Simulation summary

formula & symmetry & theory & result & expt. \\
\hline
AgPbMnBr6 & P312 & HSE & computed band-gap energy 0.00 eV & - \\
tetragonal NbVCu2Si4 & No. 99 & r²SCAN & ħω_p 1.79 eV; Fermi-surface rms average of vF 3.10 ×10⁵ m/s; bulk resistivity × electron mean free path 56.3 ×10⁻¹⁶ Ω m²; ωp,min 1.69 eV; largest principal value of ωp 1.98 eV; resistivity × MFP along the best axis 49.2 ×10⁻¹⁶ Ω m² & - \\
orthorhombic MgRh2B & No. 51 & r²SCAN & magnitude of the B quadrupole coupling constant 0.450 MHz; highest B NQR frequency 0.225 MHz & - \\
monoclinic Ca3SiN3F & No. 15 & r²SCAN & bulk modulus B0 97 GPa & - \\
tetragonal La5AlSe4 & No. 87 & r2SCAN+rVV10 & ε2^inter(0.5 eV) 35; ε2^inter(0.75 eV) 19; ε2^inter(1 eV) 21; ε2^inter(1.25 eV) 15; ε2^inter(1.5 eV) 8.9; ε2^inter(2 eV) 7.1 & - \\
trigonal Pd3AuSn2 & No. 164 & r²SCAN & Fermi-level density of states g(EF) in the presence of SOC 0.38 per eV per atom & - \\
triclinic potassium fluorochromate & No. 1 & r²SCAN & electron band mass 7.80 m₀ & - \\
monoclinic C12H10CoKN10 & No. 15 & r2SCAN+rVV10 & bulk-to-shear modulus ratio 2.37; longitudinal sound velocity vL 4.41 km/s; transverse speed of sound 2.29 km/s; average elastic wave velocity vm 2.56 km/s; Debye characteristic temperature 337 K; κL,min 0.97 W/mK & - \\
Zr2Pd2Zn & P4/mbm & r²SCAN & CIELAB lightness 78; colour parameter a* -4; CIE 1976 b* coordinate -2; colour coordinate C* (CIELAB) 4 & - \\
tetragonal CaZn4Si3 & No. 123 & r²SCAN & computed band-gap energy 0.00 eV & - \\
trigonal U2N2Se & No. 164 & r²SCAN & highest spin moment in any atom-centred sphere 1.55 Bohr magnetons & ordered moment = 2.2 μB (for U, 4.2 K) \\
monoclinic Hf4TiIn & No. 12 & r²SCAN & ⟨V_Bader⟩(Hf) 21.6 Å3; ⟨V_Bader⟩(Ti) 15.7 Å3; ⟨V_Bader⟩(In) 25.4 Å3 & - \\